Computed values

compound	symmetry	functional	inverse range of the screening [Å⁻¹]
spinel MgRh2O4	Fd-3m	a fit to the RPA's screening (on r2SCAN's bands)	1.43